DFT results

r2SCAN+rVV10 predicts that the band of the O-H stretch of weakly hydrogen-bonded OH bonded to Si (the higher in wavenumber of 2 such; 3 modes per cell) at the reacting site before the step O-H* + SiMe3Cl → O-SiMe2Cl* + CH4 on (101)-oriented alpha-cristobalite SiO₂ with 4.9 Q3 Si-OH surface sites per nm² (1.6 nm² cell) has an average bond length for the stretching mode of 0.964 Å, a Cartesian force constant of the bonded pair projected onto the bond axis of 48.9 eV/Å² and a length of the H···O hydrogen bond of 2.55 Å.
r2SCAN on HSE06 geometries predicts that the Al–Sn complex (Al_Hf–Sn_Hf) in baddeleyite-type HfO₂ (charge 0, spin 1/2, about C1 symmetry, nucleus: O with 1 Al at 1.85 Å and 2 Hf at 2.04 to 2.13 Å, 2.64 Å from the atom with the most spin) (remark: a lower, rearranged state exists; in a test radical the isotropic part was over 25% off the all-electron value) has a ¹⁷O Fermi contact term of -10.1 MHz and an anisotropic ¹⁷O hyperfine coupling constant b (A∥ = a + 2b) of -9.42 MHz.